Simulation summary

Q: What does PBE+D3(BJ) give for ZrVS4 (P-6m2) (-1% biaxial strain in the (0001) plane)?
A: The strain perpendicular to the (0001) plane is 0.499 %.

Task: estimate the GGA-PBEsol result for hexagonal-diamond germanium (P6_3/mmc, no. 194) ((0001) biaxial strain, ε = -0.75%).
Answer: strain perpendicular to the (0001) plane 0.342 %

Task: estimate the GGA-PBEsol result for hexagonal LiGaGe (P6_3mc, no. 186) ((0001) biaxial strain, ε = -2%).
Answer: strain perpendicular to the (0001) plane 0.853 %

Q: What does r²SCAN+D3(BJ) give for trigonal TaWMoS6 (P3m1, no. 156) ((0001) biaxial strain, ε = +0.75%)?
A: The strain perpendicular to the (0001) plane is -0.316 %.

Task: estimate the LDA result for trigonal ordered Ga0.5In0.5Sb (P3m1, no. 156) ((0001) biaxial strain, ε = +1%).
Answer: strain perpendicular to the (0001) plane -0.478 %

Q: What does GGA-PBE give for Pb2SSe (R-3m) (+1.5% biaxial strain in the (0001) plane)?
A: The strain perpendicular to the (0001) plane is -1.506 %.

Task: estimate the GGA-PBEsol result for breithauptite (NiSb) (P63/mmc) (-1% biaxial strain in the (0001) plane).
Answer: strain perpendicular to the (0001) plane 0.963 %

Task: estimate the r²SCAN result for Cd4SSeTe2 (P3m1) (+1.5% biaxial strain in the (0001) plane).
Answer: strain perpendicular to the (0001) plane -1.310 %

Task: estimate the LDA result for hexagonal NaMgP (P6_3mc, no. 186) ((0001) biaxial strain, ε = +1.5%).
Answer: strain perpendicular to the (0001) plane -0.517 %

Task: estimate the GGA-PBEsol result for rhombohedral Ti2CN (R-3m, no. 166) ((0001) biaxial strain, ε = +1%).
Answer: strain perpendicular to the (0001) plane -0.584 %

Task: estimate the PBE+D3(BJ) result for rhombohedral antimony telluride (R-3m, no. 166) ((0001) biaxial strain, ε = -0.5%).
Answer: strain perpendicular to the (0001) plane 0.548 %

Q: What does LDA give for berlinite-type gallium phosphate ((0001) biaxial strain, ε = +1.2%)?
A: The strain perpendicular to the (0001) plane is -0.564 %.

Q: What does GGA-PBEsol give for rhombohedral ScInGa2O6 (R3, no. 146) ((0001) biaxial strain, ε = +2.4%)?
A: The strain perpendicular to the (0001) plane is -2.073 %.

Q: What does r²SCAN give for hexagonal cesium manganese iodide (P6_3/mmc, no. 194) ((0001) biaxial strain, ε = +3%)?
A: The strain perpendicular to the (0001) plane is -0.752 %.

Q: What does rev-vdW-DF2 give for hexagonal ordered W0.5Mo0.5Se2 (P-6m2, no. 187) ((0001) biaxial strain, ε = -2.4%)?
A: The strain perpendicular to the (0001) plane is 1.168 %.

Q: What does GGA-PBE give for rhombohedral FePt2Ni4 (R-3m, no. 166) ((0001) biaxial strain, ε = -1.6%)?
A: The strain perpendicular to the (0001) plane is 1.137 %.

Q: What does PBE+D3(BJ) give for trigonal ordered NbSe1.5Te0.5 (P3m1, no. 156) ((0001) biaxial strain, ε = -2%)?
A: The strain perpendicular to the (0001) plane is 0.948 %.

Q: What does GGA-PBE give for trigonal CdZn5O6 (P3m1, no. 156) ((0001) biaxial strain, ε = -1%)?
A: The strain perpendicular to the (0001) plane is 0.894 %.

Q: What does GGA-PBEsol give for wurtzite InN (P63mc) (+3% biaxial strain in the (0001) plane)?
A: The strain perpendicular to the (0001) plane is -2.479 %.

Task: estimate the rev-vdW-DF2 result for 1T-platinum disulfide ((0001) biaxial strain, ε = -3.6%).
Answer: strain perpendicular to the (0001) plane 9.103 %

Q: What does GGA-PBEsol give for rhombohedral Hf2Ta2NbC5 (R-3m, no. 166) ((0001) biaxial strain, ε = -2%)?
A: The strain perpendicular to the (0001) plane is 1.324 %.

Task: estimate the r²SCAN result for NaAuC2N2 (R-3) (+1% biaxial strain in the (0001) plane).
Answer: strain perpendicular to the (0001) plane -0.489 %

Q: What does GGA-PBE give for wurtzite cadmium sulfide (P6_3mc, no. 186) ((0001) biaxial strain, ε = -2.4%)?
A: The strain perpendicular to the (0001) plane is 2.118 %.

Task: estimate the GGA-PBEsol result for rhombohedral Y2Ni2BiSb (R3m, no. 160) ((0001) biaxial strain, ε = +3%).
Answer: strain perpendicular to the (0001) plane -2.116 %